DFT results

Formula; Symmetry; Theory; Result
Ga₂InN₂As; Imm2; HSE; "transverse speed of sound in a polycrystal 2.920 km/s; elastic Debye temperature 386.5 K"
Zn₃Sc₂Ge; R3̄m; HSE; bulk modulus 82 GPa
ordered SrSe₀.₂₅Te₀.₇₅; Cmmm; HSE; volume 35.8 Å³/atom
Ru2Rh; R32; vdW-DF-C09; volume 13.5 Å³/atom